Simulation summary

compound  space group  functional  result  experimental value
MoBi4TeO12  P21  r2SCAN meta-GGA  D_calc 8.59 g cm⁻³; signed distance to the hull of all other phases (positive above) 22 meV atom⁻¹; atomization energy per atom 4.32 eV/atom  -
CsGaSnTe4  P4/nbm  r2SCAN+rVV10  D_calc 4.68 g cm⁻³; signed distance to the hull of all other phases (positive above) 28 meV atom⁻¹; atomization energy per atom 3.04 eV/atom  -
Al3Zr3C5  P63/mmc  r2SCAN meta-GGA  D_calc 5.14 g cm⁻³; signed distance to the hull of all other phases (positive above) -3 meV atom⁻¹; atomization energy per atom 6.68 eV/atom; density of states at the Fermi level 0.08 per eV per atom  density = 5.02 g/cm³ (ceramic)
BeGeP2  I-42d  r2SCAN meta-GGA  D_calc 3.41 g cm⁻³; signed distance to the hull of all other phases (positive above) -41 meV atom⁻¹; atomization energy per atom 3.95 eV/atom  -
D023 Al3Hf  -  r2SCAN meta-GGA  D_calc 6.39 g cm⁻³; signed distance to the hull of all other phases (positive above) -55 meV atom⁻¹; atomization energy per atom 4.72 eV/atom; density of states at the Fermi level 0.27 per eV per atom  density = 6.31 g/cm³ (X-ray)
PdF2-type NiF2  Pa-3  r2SCAN+U  D_calc 5.28 g cm⁻³; signed distance to the hull of all other phases (positive above) 41 meV atom⁻¹  NiF2 (tetragonal, P42/mnm): density = 4.7 g/cm³
Ba3Na4Ge2N6  C2/m  r2SCAN meta-GGA  D_calc 4.90 g cm⁻³; signed distance to the hull of all other phases (positive above) 73 meV atom⁻¹; atomization energy per atom 3.56 eV/atom  -
RuN3Cl2  P-1  r2SCAN+rVV10  D_calc 3.27 g cm⁻³; signed distance to the hull of all other phases (positive above) -102 meV atom⁻¹; atomization energy per atom 4.44 eV/atom  -
Ir2CdSe4  P-3m1  r2SCAN meta-GGA  D_calc 8.02 g cm⁻³; signed distance to the hull of all other phases (positive above) 141 meV atom⁻¹; atomization energy per atom 3.98 eV/atom  -
Nb2Ti4GaScO16  P2  r2SCAN meta-GGA  D_calc 4.84 g cm⁻³; signed distance to the hull of all other phases (positive above) 23 meV atom⁻¹; atomization energy per atom 6.62 eV/atom  -
FeMgCaLiO4  P21/m  r2SCAN+U+rVV10  D_calc 3.22 g cm⁻³; signed distance to the hull of all other phases (positive above) 95 meV atom⁻¹  -
SnGa4Sb2Te  I-42m  r2SCAN+rVV10  D_calc 5.51 g cm⁻³; signed distance to the hull of all other phases (positive above) 21 meV atom⁻¹; atomization energy per atom 3.15 eV/atom  -